Simulation summary

According to PBEsol on HSE06 geometries, the Nᵢ–Nᵢ center in gallium(III) nitride (charge +1, spin 1/2, about C1 symmetry, nucleus: Ga with 4 N at 1.91 to 1.95 Å, 2.73 Å from the atom with the most spin) has a ⁶⁹Ga nuclear quadrupole coupling eQV_zz/h of 13.9 MHz and a spin density integrated over the atom's Voronoi cell of 0.017 electrons.